r²SCAN run on alpha-AgSO4 (C2/c) finished: maximum local magnetic moment = 0.43 μ_B, magnetic polarization J = 0.00 T, FM stabilisation energy against the most favourable competing order = -56 meV per magnetic atom